With r2SCAN+rVV10, we obtain for BaRh2Bi2 (P21/m) a mean Bader charge (Ba) of 1.26 e, a mean Bader charge (Rh) of -0.69 e and a mean Bader charge (Bi) of 0.06 e.
Calculations on sodium beryllium vanadium oxide (NaBeVO4) (I-4, #82) with r2SCAN yield a mean Bader charge (Na) of 0.90 e, a mean Bader charge (Be) of 1.76 e, a mean Bader charge (V) of 2.30 e and a mean Bader charge (O) of -1.24 e.
With r2SCAN, we obtain for intermetallic Pd4Cu3In (I4/mmm, #139) a mean Bader charge (Pd) of -0.36 e, a mean Bader charge (Cu) of 0.21 e and a mean Bader charge (In) of 0.78 e.
Calculations on BaCu2BSe4 (I-42m, #121) with r2SCAN yield a mean Bader charge (Ba) of 1.42 e, a mean Bader charge (Cu) of 0.46 e, a mean Bader charge (B) of 0.87 e and a mean Bader charge (Se) of -0.80 e.
With r2SCAN, we obtain for CeY2Cu2Al7 (R-3m) a mean Bader charge (Ce) of 1.34 e, a mean Bader charge (Y) of 1.40 e, a mean Bader charge (Cu) of -1.59 e and a mean Bader charge (Al) of -0.14 e.
Calculations on intermetallic Co2PdSn4 (R-3m, #166) with r2SCAN yield a mean Bader charge (Co) of -0.44 e, a mean Bader charge (Pd) of -0.65 e and a mean Bader charge (Sn) of 0.38 e.
Calculations on barium rhodium phosphide (BaRh2P2) (C2/c, #15) with r2SCAN yield a mean Bader charge (Ba) of 1.32 e, a mean Bader charge (Rh) of -0.32 e and a mean Bader charge (P) of -0.34 e.
Calculations on platinum indium iodide (PtIn2I8) (C2/m, #12) with r2SCAN+rVV10 yield a mean Bader charge (Pt) of 0.00 e, a mean Bader charge (In) of 1.12 e and a mean Bader charge (I) of -0.28 e.
With r2SCAN, we obtain for Nb3SeS3 (P63/m) a mean Bader charge (Nb) of 1.38 e, a mean Bader charge (Se) of -1.11 e and a mean Bader charge (S) of -1.02 e.
Calculations on potassium barium hydride (K4BaH6) (Cmcm, #63) with r2SCAN yield a mean Bader charge (K) of 0.78 e, a mean Bader charge (Ba) of 1.45 e and a mean Bader charge (H) of -0.76 e.
With r2SCAN+rVV10, we obtain for C9H24Cl2N2O (P-1, #2) a mean Bader charge (C) of 0.17 e, a mean Bader charge (H) of 0.14 e, a mean Bader charge (O) of -1.18 e, a mean Bader charge (N) of -1.12 e and a mean Bader charge (Cl) of -0.77 e.
With r2SCAN, we obtain for BaRh(SO4)2 (P-1, #2) a mean Bader charge (Ba) of 1.73 e, a mean Bader charge (Rh) of 1.24 e, a mean Bader charge (S) of 4.06 e and a mean Bader charge (O) of -1.39 e.
Calculations on intermetallic Ta3Mo4 (R-3m, #166) with r2SCAN yield a mean Bader charge (Ta) of 0.55 e and a mean Bader charge (Mo) of -0.42 e.
With r2SCAN, we obtain for La5Pt2Au2 (Cmce) a mean Bader charge (La) of 1.39 e, a mean Bader charge (Pt) of -1.85 e and a mean Bader charge (Au) of -1.64 e.
Calculations on intermetallic Pd2GaAl4 (R-3m, #166) with r2SCAN yield a mean Bader charge (Pd) of -3.03 e, a mean Bader charge (Ga) of -0.39 e and a mean Bader charge (Al) of 1.61 e.
Calculations on potassium strontium tantalum oxide (K3Sr2TaO6) (C2/m, #12) with r2SCAN yield a mean Bader charge (K) of 0.81 e, a mean Bader charge (Sr) of 1.56 e, a mean Bader charge (Ta) of 2.94 e and a mean Bader charge (O) of -1.42 e.
With r2SCAN+rVV10, we obtain for rubidium silver chloride (Rb4Ag3Cl10) (I4/mmm, #139) a mean Bader charge (Rb) of 0.88 e, a mean Bader charge (Ag) of 0.83 e and a mean Bader charge (Cl) of -0.60 e.
Calculations on intermetallic Ca3Mg3Zn2 (P-62m, #189) with r2SCAN yield a mean Bader charge (Ca) of 1.29 e, a mean Bader charge (Mg) of 0.14 e and a mean Bader charge (Zn) of -2.13 e.
With r2SCAN+rVV10, we obtain for InSeBr (P21/c) a mean Bader charge (In) of 1.29 e, a mean Bader charge (Se) of -0.70 e and a mean Bader charge (Br) of -0.60 e.
Calculations on AsN (arsenic mononitride) (C2/m, #12) with r2SCAN+rVV10 yield a mean Bader charge (As) of 0.02 e and a mean Bader charge (N) of -0.02 e.
Calculations on Mg2Pd5Au (I4/mmm) with r2SCAN yield a mean Bader charge (Mg) of 1.63 e, a mean Bader charge (Pd) of -0.52 e and a mean Bader charge (Au) of -0.67 e.
Calculations on RaAt2 (Fm-3m) with r2SCAN+rVV10 yield a mean Bader charge (Ra) of 1.52 e and a mean Bader charge (At) of -0.76 e.
With r2SCAN+rVV10, we obtain for C14H20N2S2 (P21/c, #14) a mean Bader charge (C) of 0.12 e, a mean Bader charge (H) of 0.02 e, a mean Bader charge (N) of -1.27 e and a mean Bader charge (S) of 0.29 e.
Calculations on GaBr2 (digallium tetrabromide) (Pnna, #52) with r2SCAN+rVV10 yield a mean Bader charge (Ga) of 1.06 e and a mean Bader charge (Br) of -0.53 e.
Calculations on bismuth indium selenide (BiInSe2) (R3m, #160) with r2SCAN+rVV10 yield a mean Bader charge (Bi) of 1.09 e, a mean Bader charge (In) of 0.62 e and a mean Bader charge (Se) of -0.86 e.
Calculations on francium yttrium copper chloride (Fr2YCuCl6) (Fm-3m, #225) with r2SCAN+rVV10 yield a mean Bader charge (Fr) of 0.88 e, a mean Bader charge (Y) of 2.15 e, a mean Bader charge (Cu) of 0.73 e and a mean Bader charge (Cl) of -0.77 e.
Calculations on palladium gallium antimonide (Pd12GaSb3) (P4/mmm, #123) with r2SCAN yield a mean Bader charge (Pd) of -0.22 e, a mean Bader charge (Ga) of 0.65 e and a mean Bader charge (Sb) of 0.65 e.
Calculations on Ca4IrCu (C2/c) with r2SCAN yield a mean Bader charge (Ca) of 1.16 e, a mean Bader charge (Ir) of -2.44 e and a mean Bader charge (Cu) of -2.21 e.
With r2SCAN, we obtain for intermetallic Sc2HfZn5 (I4/mmm, #139) a mean Bader charge (Sc) of 1.39 e, a mean Bader charge (Hf) of 1.25 e and a mean Bader charge (Zn) of -0.81 e.
Calculations on rubidium antimonide (Rb2Sb3) (Fmmm, #69) with r2SCAN+rVV10 yield a mean Bader charge (Rb) of 0.75 e and a mean Bader charge (Sb) of -0.50 e.
Calculations on magnesium ruthenium telluride (Mg6RuTe2) (P-62m, #189) with r2SCAN yield a mean Bader charge (Mg) of 1.48 e, a mean Bader charge (Ru) of -5.00 e and a mean Bader charge (Te) of -1.94 e.
With r2SCAN, we obtain for cadmium rhenium fluoride (CdReF6) (R-3, #148) a mean Bader charge (Cd) of 1.57 e, a mean Bader charge (Re) of 2.57 e and a mean Bader charge (F) of -0.69 e.